Computed values

- dissociation of SiFI2* into SiI2* and F* on Si-terminated hexagonal MoSi2(10-11): rev-vdW-DF2 F-Si bond length in the transition state (breaking bond) 2.07 Å, ν‡ (magnitude of the imaginary frequency, fixed slab) 73 cm^-1, Q_ads^TS (Bader, net) -0.70 e, zero-point vibrational energy correction to the forward reaction barrier -0.02 eV
- reaction SiF* + H* → HF* + Si* on Rh(111): rev-vdW-DF2 F-Si bond length in the transition state (breaking bond) 2.01 Å, F–H distance in the transition state, forming bond 1.12 Å, ν‡ (magnitude of the imaginary frequency, fixed slab) 727 cm^-1, Q_ads^TS (Bader, net) 0.89 e, zero-point vibrational energy correction to the forward reaction barrier -0.06 eV
- the reaction SiH2F* → SiH2* + F* on Si-terminated NbSi2(10-12): rev-vdW-DF2 (remark: the surface itself rearranges) F-Si bond length in the transition state (breaking bond) 1.77 Å, ν‡ (magnitude of the imaginary frequency, fixed slab) 64 cm^-1, Q_ads^TS (Bader, net) -0.67 e, zero-point vibrational energy correction to the forward reaction barrier -0.02 eV
- *SiH3F → *SiH3 + *F over Mo(111): rev-vdW-DF2 (remark: it probably has a faster way to split; DFT didn't follow the whole path) F-Si bond length in the transition state (breaking bond) 1.77 Å, ν‡ (magnitude of the imaginary frequency, fixed slab) 298 cm^-1, Q_ads^TS (Bader, net) -0.78 e, zero-point vibrational energy correction to the forward reaction barrier -0.03 eV